Computed values

Crystal & Symmetry & System & Functional & Remark & a-axis ρ₀λ figure of merit in the constant-mean-free-path approximation [×10⁻¹⁶ Ω m²] & Product of bulk resistivity and electron mean free path for current along c, with constant mean free path [×10⁻¹⁶ Ω m²] & Resistivity times electron mean free path (same λ for all states, from the directional mean of the conductivity) [×10⁻¹⁶ Ω m²] \\
\hline
NbRh & P4/mmm, no. 123 & geometry optimized at the r²SCAN level & r2SCAN & the lattice has imaginary phonons at 295 K in one or more functionals & 5.86 & 5.73 & 5.82 \\